Simulation summary

r2SCAN run on BaNi9P5 (barium nickel phosphide) (P63/mmc, hexagonal) finished: net moment = 0.00 μB per atom
r2SCAN+rVV10 run on Sc3I5Br (P3m1, trigonal) (remark: the magnetic order is undecided) finished: net moment = 0.22 μB per atom